Calculated properties

r²SCAN predicts that the C(O)–Y(Hf) complex in hafnium zirconate (Pc) (an ordered alloy, in its lowest form at each charge) (remark: not checked against measurements) has a relaxation volume (charge -1, Fermi level at the valence band top) of 10.9 Å³, a relaxation volume (charge -1, Fermi level at the conduction band bottom) of 8.9 Å³, a slope of the formation energy with tensile biaxial strain in the (001) plane (charge -1, Fermi level at the valence band top) of -89 meV/% and a slope of the formation energy with tensile strain under uniaxial stress along [100] (charge -1, Fermi level at the valence band top) of -54 meV/%.
DD-r2SCAN predicts that B on Si's site next to interstitial Li in α-quartz SiO2 (P3221) (in its lowest form at each charge) (remark: not checked against measurements) has a relaxation volume (charge +1, Fermi level at the valence band top) of -0.6 Å³ and a relaxation volume (charge +1, Fermi level at the conduction band bottom) of 20.1 Å³.
HSE06 predicts that vanadium replacing Si paired with a missing Si atom in 4H-carborundum (P6₃mc) (in its lowest form at each charge) (remark: the spin is unsure; not checked against measurements) has a relaxation volume (charge -1, Fermi level at the valence band top) of 4.4 Å³, a relaxation volume (charge -1, Fermi level at the conduction band bottom) of 4.1 Å³, a slope of the formation energy with tensile biaxial strain in the (001) plane (charge -1, Fermi level at the valence band top) of -86 meV/%, a slope of the formation energy with tensile strain under uniaxial stress along [100] (charge -1, Fermi level at the valence band top, minimum over orientations) of -63 meV/% and a slope of the formation energy with tensile strain under uniaxial stress along [100] (charge -1, Fermi level at the valence band top, maximum over orientations) of -20 meV/%.
r²SCAN gives the Sr(La)–Hᵢ complex in rhombohedral lanthanum aluminum oxide (in its lowest form at each charge) (remark: rough, as the host's stress is far from linear; depends on the cell's size; not checked against measurements) a relaxation volume (charge 0) of 3.0 Å³, a slope of the formation energy with tensile biaxial strain in the (001) plane (charge 0) of 59 meV/%, a slope of the formation energy with tensile strain under uniaxial stress along [100] (charge 0, minimum over orientations) of 0 meV/% and a slope of the formation energy with tensile strain under uniaxial stress along [100] (charge 0, maximum over orientations) of 27 meV/%.
DD-r2SCAN gives the Ca(Zr)–v(O) complex in monoclinic zirconium oxide (in its lowest form at each charge) (remark: not checked against measurements) a relaxation volume (charge -2, Fermi level at the valence band top) of 8.4 Å³, a relaxation volume (charge -2, Fermi level at the conduction band bottom) of 7.7 Å³, a slope of the formation energy with tensile biaxial strain in the (001) plane (charge -2, Fermi level at the valence band top) of -145 meV/% and a slope of the formation energy with tensile strain under uniaxial stress along [100] (charge -2, Fermi level at the valence band top) of -115 meV/%.
HSE06 predicts that the Al(In)–Mo(In) complex in cubic indium sesquioxide (in its lowest form at each charge) (remark: not checked against measurements) has a relaxation volume (charge +2, Fermi level at the valence band top) of -12.0 Å³ and a relaxation volume (charge +2, Fermi level at the conduction band bottom) of -0.2 Å³.
HSE06 gives the Ca(Al)–Mg(Al) complex in α-aluminium oxide (R3̄c) (in its lowest form at each charge) (remark: not checked against measurements) a relaxation volume (charge -1, Fermi level at the valence band top) of 16.5 Å³ and a relaxation volume (charge -1, Fermi level at the conduction band bottom) of 8.3 Å³.
DD-r2SCAN predicts that Au on Si's site next to In on Si's site in diamond cubic Si (Fd-3m) (in its lowest form at each charge) (remark: the spin is unsure) has a relaxation volume (charge 0) of 14.3 Å³, a slope of the formation energy with tensile biaxial strain in the (001) plane (charge 0) of -111 meV/%, a slope of the formation energy with tensile strain under uniaxial stress along [110] (charge 0, minimum over orientations) of -91 meV/% and a slope of the formation energy with tensile strain under uniaxial stress along [110] (charge 0, maximum over orientations) of -14 meV/%.
r²SCAN predicts that C trapped at a vacancy of Ti in RuTi (Pm-3m) (C next to 4 Ru and 1 Ti) (remark: rough, from a coarse k-mesh) has a relaxation volume of -3.7 Å³.
DD-r2SCAN predicts that the O(P)–Sn(In) complex in cubic indium(III) phosphide (F4̄3m) (in its lowest form at each charge) has a relaxation volume (charge 0) of -15.7 Å³, a slope of the formation energy with tensile biaxial strain in the (001) plane (charge 0) of 63 meV/%, a slope of the formation energy with tensile strain under uniaxial stress along [110] (charge 0, minimum over orientations) of -15 meV/% and a slope of the formation energy with tensile strain under uniaxial stress along [110] (charge 0, maximum over orientations) of 78 meV/%.
r²SCAN gives P on Si's site next to Y on Zr's site in ZrSiO4 (I41/amd) (in its lowest form at each charge) (remark: the pair may not be bound; not checked against measurements) a relaxation volume (charge -2, Fermi level at the valence band top) of 13.8 Å³, a relaxation volume (charge -2, Fermi level at the conduction band bottom) of 5.0 Å³, a slope of the formation energy with tensile biaxial strain in the (001) plane (charge -2, Fermi level at the valence band top) of -165 meV/%, a slope of the formation energy with tensile strain under uniaxial stress along [100] (charge -2, Fermi level at the valence band top, minimum over orientations) of -81 meV/% and a slope of the formation energy with tensile strain under uniaxial stress along [100] (charge -2, Fermi level at the valence band top, maximum over orientations) of -77 meV/%.
HSE06 gives La on Ca's site next to La on Ca's site in CaF2 (Fm-3m) (in its lowest form at each charge) (remark: the spin is unsure; not checked against measurements) a relaxation volume (charge 0) of 23.4 Å³.
r²SCAN predicts that O on N's site next to S on N's site in BN (F-43m) (in its lowest form at each charge) (remark: the pair may not be bound; not checked against measurements) has a relaxation volume (charge +2, Fermi level at the valence band top) of 10.4 Å³, a relaxation volume (charge +2, Fermi level at the conduction band bottom) of 11.5 Å³, a slope of the formation energy with tensile biaxial strain in the (001) plane (charge +2, Fermi level at the valence band top, minimum over orientations) of -405 meV/%, a slope of the formation energy with tensile biaxial strain in the (001) plane (charge +2, Fermi level at the valence band top, maximum over orientations) of -394 meV/%, a slope of the formation energy with tensile strain under uniaxial stress along [110] (charge +2, Fermi level at the valence band top, minimum over orientations) of -212 meV/% and a slope of the formation energy with tensile strain under uniaxial stress along [110] (charge +2, Fermi level at the valence band top, maximum over orientations) of -184 meV/%.
r²SCAN predicts that the Al(Sc)–v(O) complex in cubic scandium(III) oxide (Ia3̄) (in its lowest form at each charge) (remark: not checked against measurements) has a relaxation volume (charge +1, Fermi level at the valence band top) of -7.0 Å³ and a relaxation volume (charge +1, Fermi level at the conduction band bottom) of -5.7 Å³.
r²SCAN gives the Si(Al)–v(As) complex in cubic aluminium arsenide (in its lowest form at each charge) (remark: not checked against measurements) a relaxation volume (charge -1, Fermi level at the valence band top) of -27.0 Å³, a relaxation volume (charge -1, Fermi level at the conduction band bottom) of -23.8 Å³, a slope of the formation energy with tensile biaxial strain in the (001) plane (charge -1, Fermi level at the valence band top, minimum over orientations) of 128 meV/%, a slope of the formation energy with tensile biaxial strain in the (001) plane (charge -1, Fermi level at the valence band top, maximum over orientations) of 146 meV/%, a slope of the formation energy with tensile strain under uniaxial stress along [110] (charge -1, Fermi level at the valence band top, minimum over orientations) of -11 meV/% and a slope of the formation energy with tensile strain under uniaxial stress along [110] (charge -1, Fermi level at the valence band top, maximum over orientations) of 137 meV/%.
r²SCAN gives rhodium on the platinum sublattice at the γus configuration for (111) slip by 1/6[112̄] in platinum (Fm3̄m) (remark: this method probably overstates the magnetism) a relaxation volume (far from the fault) of -1.2 Å³.